First-principles data

In diffusion along the coincidence-site-lattice interface between Rh(111) and Al-terminated α-Al2O3(0001), 3:1 heterointerface supercell, azimuthal angle 30°, misfit strain of -2.2% and -2.2% accommodated in Al2O3 / DFT-PBEsol (remark: the same calculation in r2SCAN missed its lab check; an idealized interface; the cell's two interfaces act on each other across the thin layer) / energy of substitutional In relative to the lowest-energy In configuration there 0.11 eV / substitutional indium–rhodium vacancy pair energy relative to the most stable indium state there 0.00 eV
diffusion of In through the fcc Ir lattice / RPBE (remark: the same calculation in r2SCAN missed its lab check) / energy of substitutional In relative to the lowest-energy In configuration there 0.00 eV / substitutional indium–iridium vacancy pair energy relative to the most stable indium state there 1.21 eV